DFT-r2SCAN gives RbHP$_{2}$O$_{6}$ (space group C2/c) an avg. Bader charge (Rb) of 0.92 e, an avg. Bader charge (H) of 0.68 e, an avg. Bader charge (P) of 3.86 e and an avg. Bader charge (O) of -1.55 e.